According to r²SCAN, Ag5Li3P8Si4 (space group P2, #3) has a density of 4.22 g/cm³, an energy relative to competing phases of 6 meV per atom and a crystal binding energy relative to isolated atoms of 3.54 eV per atom.
At the r2SCAN+rVV10 level, AsCs3Te3 (space group P2_1/c, #14) shows a volume of 45.7 Å3/atom.